With r²SCAN, we obtain for a neutral O vacancy (site 3 of 5) in Fe9O10 in P-1 (38-atom cell) (remark: not the ground state) a density of states within about 0.4 eV of the Fermi energy of 0.348 states/eV per atom, a spin polarization P close to the Fermi level of -98.76 %, a net spin magnetic moment per cell of 74 μB and a maximum spin magnetic moment on a single atom of 3.788 μB.